Se2S in P1 by PBE+D3(BJ) (remark: doubtful: the cell and its end members may not have kept one structure) => enthalpy of mixing ΔH_mix with respect to pure P3221 selenium and P3221 sulfur 27.22 meV per atom